Computed values

| compound | case | method | shortest bond length from Pd to the ligand's ring N [Å] | longest bond length from Pd to the ligand's ring N [Å] | bond length from Pd to water [Å] |
|---|---|---|---|---|---|
| [Pd(C3H4N2)2(H2O)2]²⁺(aq) | square planar, singlet, ligand bound by 2 ring N, protonated at ring N ×2; ligand, in any protonation state: pyrazole | B3LYP-D4/C-PCM with no outer waters | 1.983 | 1.988 | 2.080 |